{"formula": "PrH2(111) (Fm-3m) on Bi2O2S(021) (Pnnm)", "xc": "r2SCAN+rVV10", "shortest interatomic distance across the interface [Å]": 2.42, "interface dipole Δ [eV]": -0.437}
{"formula": "Pm-3m SrTiO3(100) on P63/mmc WSe2(0001)", "xc": "r2SCAN+rVV10 with HSE06 band edges", "hole barrier from SrTiO3 into WSe2 [eV]": -1.66, "electron barrier from WSe2 into SrTiO3 [eV]": 0.262}
{"formula": "ZnSnF6(01-12) (R-3)/SiC(110) (F-43m) heterojunction", "xc": "r2SCAN+rVV10 with HSE06 band edges", "hole barrier from ZnSnF6 into SiC [eV]": -5.05, "electron barrier from SiC into ZnSnF6 [eV]": -0.952}
{"formula": "Fe3Ta/a-ZrO2", "xc": "DFT (r2SCAN)", "remark": "a learned potential made the glass", "separated-electrode WF [eV]": 4.04, "unrelaxed interfacial separation energy per unit area [J/m^2]": 3.02}
{"formula": "YTaO4(010) (P2/c) on YNbO4(010) (C2/c)", "xc": "r2SCAN+rVV10", "work of separation [J/m^2]": 2.09, "shortest interatomic distance across the interface [Å]": 2.34, "interface dipole Δ [eV]": 0.110}
{"formula": "AlN(11-20) (P63mc) on SrO(100) (Fm-3m)", "xc": "r2SCAN+rVV10", "shortest interatomic distance across the interface [Å]": 1.96}
{"formula": "Ti4AlC3", "sg": "P63/mmc, no. 194", "case": "temperature: 1600", "xc": "PET-MAD, by classical dynamics at 300 K", "α_L(300 K) from MD with a universal MLIP [×10⁻⁶ K⁻¹]": 7.6}
{"formula": "AlPO4(0001) (P3121)/MoS2(0001) (P63/mmc) heterojunction", "xc": "r2SCAN+rVV10 with HSE06 band edges", "hole barrier from AlPO4 into MoS2 [eV]": -2.57, "electron barrier from MoS2 into AlPO4 [eV]": 3.82}
{"formula": "Pm(0001) (P63/mmc) on Pr2O2Te(101) (I4/mmm), fit 2", "xc": "r2SCAN+rVV10", "remark": "this method failed a lab check: work of separation", "work of separation [J/m^2]": 1.40}
{"formula": "baddeleyite-structured ZrO2(−111) covered by Cu(111)", "expt.": "Cu on ZrO2: Schottky barrier for electrons = 3.25 eV (ALD film on (100) Si, internal photoemission)", "xc": "r2SCAN+rVV10 with HSE06 band edges", "electron Schottky barrier [eV]": 1.63}
{"formula": "I41/amd HfSiO4(100) on F-43m AlSb(110)", "xc": "r2SCAN+rVV10", "work of separation [J/m^2]": 1.23, "shortest interatomic distance across the interface [Å]": 1.83, "interface dipole Δ [eV]": -0.769}
{"formula": "SiC2N4(111) (Pn-3m) with a PrMg(111) (Pm-3m) overlayer", "xc": "r2SCAN+rVV10 with HSE06 band edges", "remark": "this method failed a lab check: a barrier's change between two metals on one substrate; 4f levels left out", "electron Schottky barrier [eV]": 1.71, "hole Schottky barrier [eV]": 3.86}
{"formula": "Cu(111) on Hf-ended SrHfO3(101) (orthorhombic perovskite structure)", "xc": "r2SCAN+rVV10", "remark": "this method failed a lab check: a work of adhesion's change between two substrates", "work of separation [J/m^2]": 1.23, "W_ad (capped at 2γ_metal) [J/m^2]": 1.23, "Young's contact angle [°]": 110}
{"formula": "Pnnm RuAs2(001) on P63/mmc CuScO2(10-10)", "xc": "r2SCAN+rVV10 with HSE06 band edges", "hole barrier from RuAs2 into CuScO2 [eV]": 1.05, "electron barrier from CuScO2 into RuAs2 [eV]": -1.60}
{"formula": "Al(111) (Fm-3m) on Ba5Ta4O15(0001) (P-3m1)", "xc": "r2SCAN+rVV10", "remark": "this method failed a lab check: work of separation", "work of separation [J/m^2]": 0.540}
{"formula": "arsenene monolayer/PdTe2", "xc": "r2SCAN+rVV10 with HSE06 band edges", "remark": "this method failed a lab check: a barrier's change between two contacts, against spectra", "electron Schottky barrier [eV]": 0.980, "hole Schottky barrier [eV]": 1.13}
{"formula": "Pm-3m TmIn3(110) on Pnma YScO3(100)", "xc": "r2SCAN+rVV10 with HSE06 band edges", "remark": "this method failed a lab check: a barrier's change between two metals on one substrate; 4f levels left out", "electron Schottky barrier [eV]": 1.77, "hole Schottky barrier [eV]": 4.53}
{"formula": "TaRu(111) (P4/mmm) on BaTe2(101) (I4/mcm)", "xc": "r2SCAN+rVV10", "shortest interatomic distance across the interface [Å]": 2.74, "interface dipole Δ [eV]": 0.0332}
{"formula": "P63mc ZnS(10-10) [4H polytype] on Pmn21 Cu2CdGeS4(010)", "xc": "r2SCAN+rVV10", "work of separation [J/m^2]": 0.554, "shortest interatomic distance across the interface [Å]": 2.30, "interface dipole Δ [eV]": 0.259}
{"formula": "P4/nmm BiOF(001) on F-43m InP(100)", "xc": "r2SCAN+rVV10 with HSE06 band edges", "hole barrier from BiOF into InP [eV]": -3.06, "electron barrier from InP into BiOF [eV]": -0.240}
{"formula": "MnPt/a-Al2O3", "xc": "r2SCAN with HSE06 band edges", "remark": "a learned potential made the glass; doubtful", "hole Schottky barrier [eV]": 3.54}
{"formula": "LaOCl(001) (P4/nmm) on MoSe2(0001) (P63/mmc), fit 2", "xc": "r2SCAN+rVV10", "work of separation [J/m^2]": 0.251, "shortest interatomic distance across the interface [Å]": 3.49, "interface dipole Δ [eV]": 0.0629}
{"formula": "VIr3(110) (Pm-3m) on ZrRu(110) (Pm-3m)", "xc": "r2SCAN+rVV10", "work of separation [J/m^2]": 5.38, "shortest interatomic distance across the interface [Å]": 2.62, "CPD [eV]": 0.467}
{"formula": "CaPdF6(01-12) (R-3) with a Pd2B(101) (Pnnm) overlayer", "xc": "r2SCAN+rVV10 with HSE06 band edges", "remark": "this method failed a lab check: a barrier's change between two metals on one substrate", "electron Schottky barrier [eV]": 1.03, "hole Schottky barrier [eV]": 3.40}